First-principles data

Task: estimate the r2SCAN+rVV10 result for Li2AgAuI4 in I-42m.
Answer: atomic volume 32.7 Å^3/atom